formula, symmetry, case, functional, remark, result
Co4CuAgSn8, C2/m, -, r2SCAN meta-GGA, -, density ρ 8.475 g/cm³; average nearest-neighbor distance 2.586 angstrom; lattice constant a 18.02 angstrom; unit-cell edge length b 4.138 angstrom; cell length c 7.192 angstrom; conventional-cell β 97.63 °
C1 O1 Zr4, P2/m, -, DFT-LDA, -, density of states N(E) averaged over approximately E_F ± 0.4 eV 0.819 states/eV per atom
Co3 Mn4 Rh1(100) slab, I4/mmm, film thickness 10.1 Å, DFT (PBEsol), -, surface energy per unit area 2.6 J m⁻²
FrHO, Cmc21, "neutral Fr interstitial, 36-atom cell", DFT (PBEsol), -, largest host-atom relaxation distance 1.005 angstrom
B2 ScZn, Pm-3m, "Ga substituting for Zn, 1 in 16", HISS, -, density of states N(E) averaged over approximately E_F ± 0.4 eV 0.492 states/eV per atom
Al8 Co1 Hf2, P4/mmm, "neutral Va_Al center (site 1 of 3), periodic cell with 33 atoms", r2SCAN meta-GGA, -, density of states N(E) averaged over approximately E_F ± 0.4 eV 0.325 states/eV per atom
VP2O7, P21, "Nb substituting for V, 1 in 4", r2SCAN+rVV10, -, total spin magnetic moment of the cell 4 μB; maximum local spin moment 1.225 μB
Ag1 Ge1 Ni1 Sr1(100) slab, P4/nmm, film thickness 4.0 Å, DFT (PBEsol), -, surface energy per unit area 0.9 J m⁻²
Bi2In2Sb2Te9, C2/m, -, HSE06+D3(BJ), -, theoretical bandgap 0.3 eV
Fe1 Pt5(110) slab, P4/mmm, film thickness 7.7 Å, DFT (PBEsol), -, average nearest-neighbor distance 2.648 angstrom; slab thickness between the outermost nuclei 5.778 angstrom; minimum nearest-neighbour distance 2.558 angstrom
ordered GaP₀.₂As₀.₈, I4̄m2, -, r2SCAN meta-GGA, -, CBM effective mass 0.07 m_e
Al2 Mo3 Ti3, R32, -, HISS, -, theoretical bandgap 0.0 eV
ordered Hf₀.₄Zr₀.₆N, I4/mmm, "neutral Va_Hf center, supercell size: 50 atoms, reference: pure elements", r2SCAN+SOC, doubtful: it includes the strain energy of another functional's geometry, formation energy E_f 1.5 eV
Au2 Ca4 Ge1(101̄1) slab, R3̄m, film thickness 12.9 Å, HSE06 hybrid DFT, doubtful: it includes the strain energy of another functional's geometry, surface energy per unit area 0.7 J m⁻²
AlB2-type ScB2, P6/mmm, "(10-11) surface, 12.8 Å film", DFT (PBEsol), -, density of states N(E) averaged over approximately E_F ± 0.2 eV 0.295 states/eV per atom
H1 I1 O1 Sr1(112̄0) slab, P6₃mc, film thickness 4.2 Å, r2SCAN meta-GGA, -, theoretical bandgap 4.6 eV
Al2 Ga1 P6 Sc3, C222, -, r2SCAN meta-GGA, doubtful: the gap is so narrow that the bands may be inverted, CBM effective mass 0.63 m_e
La2Au3ZnGa4, P-4m2, "Ge substituting for Ga (site 1 of 3), 1 in 16", DFT (PBEsol), -, density of states N(E) averaged over approximately E_F ± 0.4 eV 0.455 states/eV per atom
Ca1 La3 O12 Ti4, Pm, "neutral Va_O center (site 1 of 8), periodic cell with 40 atoms", PBEsol+DMFT, -, max. long-lived d moment (PM state) 0.416 μB; instantaneous d-shell moment (maximum over sites) 1.348 μB
MoCu2Ru2Ni3, Pmm2, -, HSE06 hybrid DFT, -, bulk modulus B 222 GPa
Ba4 O9 Ta2, P6₃/m, "Ir_Ta center, 1 out of 4", DFT (PBEsol), -, total spin magnetic moment of the cell 2 μB; maximum local spin moment 1.047 μB
La2 O1, P4/mmm, -, r2SCAN meta-GGA, -, density of states N(E) averaged over approximately E_F ± 0.2 eV 0.923 states/eV per atom; mean Fermi speed 4.170 10⁵ m/s
Se3 Te1 Ti1 Zr1, Pm, "neutral Te_Se center (site 4 of 6), periodic cell with 24 atoms", r2SCAN+D3(BJ), -, mean outward relaxation of the nearest neighbours around the defect 0.063 angstrom; largest host-atom relaxation distance 0.084 angstrom
cubic Hf₃N₄, I4̄3d, "Rh_Hf center, 1 out of 12", r2SCAN meta-GGA, doubtful, substitutional energy 7.0 eV